Computed values

With transition-state theory on RPBE with r2SCAN+rVV10's prefactor, we obtain for a stepped Ir(100) surface with a single Ta adatom at a close-packed step (remark: the same calculation in r2SCAN+rVV10 missed its lab check on barriers) a hop frequency per pathway on the terrace at 25 °C of 1e-12 s⁻¹, a hop frequency per pathway on the terrace at 100 °C of 7.9e-08 s⁻¹, a hop frequency per pathway on the terrace at 250 °C of 0.030 s⁻¹ and a hop frequency per pathway on the terrace at 400 °C of 37 s⁻¹.